Computed values

Compound & Case & Method & Result \\
\hline
gaseous MoCl5(NH2)⁺ & doublet, rearranged, cation of: amidopentachloromolybdenum & ωB97X-D3(BJ) & shortest Mo–Cl distance 2.185 Å; distance between Mo and N 1.849 Å \\
gaseous MoCl5(SH)⁺ & doublet, rearranged, cation of: pentachloro(sulfanyl)molybdenum & ωB97X-D3(BJ) & shortest Mo–Cl distance 2.177 Å; distance between Mo and S 2.617 Å \\